DFT results

LuCuO2 (space group P63/mmc) | DFT-PBEsol | C<sub>13</sub> 103.1 GPa | C<sub>33</sub> 320.2 GPa | C<sub>44</sub> 14.44 GPa | VRH Poisson's ratio 0.372
GaAl<sub>4</sub>As<sub>4</sub>Sb (space group I-4m2, No. 119) | DFT-PBEsol | C<sub>13</sub> 50.17 GPa | C<sub>33</sub> 100.4 GPa | C<sub>44</sub> 46.99 GPa | VRH Poisson's ratio 0.267 | empirically estimated Vickers hardness 5.590 GPa | longitudinal acoustic velocity (polycrystalline average) 5.310 km/s
CaCdO<sub>2</sub> (space group R-3m, No. 166) | DFT-PBEsol | C<sub>13</sub> 85.68 GPa | C<sub>33</sub> 195.5 GPa | C<sub>44</sub> 49.17 GPa | VRH Poisson's ratio 0.310 | longitudinal acoustic velocity (polycrystalline average) 5.915 km/s | aggregate shear-wave velocity V<sub>S</sub> 3.103 km/s
CsMg<sub>4</sub>PAs<sub>2</sub> (space group P4/mmm, No. 123) | vdW-DF-cx | C<sub>13</sub> 12.64 GPa | C<sub>33</sub> 45.66 GPa | C<sub>44</sub> 15.30 GPa | VRH Poisson's ratio 0.209 | longitudinal acoustic velocity (polycrystalline average) 4.330 km/s | aggregate shear-wave velocity V<sub>S</sub> 2.626 km/s